DFT results

- monoclinic HfO2 (space group P2_1/c), molybdenum substitutional on hafnium, q = -3, S = 1/2, approximately C1 symmetry: r2SCAN on HSE06 geometries (remark: this charge is never the stable one) spin population summed over all Hf atoms -0.11 electrons, spin population summed over all Mo atoms 0.98 electrons, spin population summed over all O atoms 0.13 electrons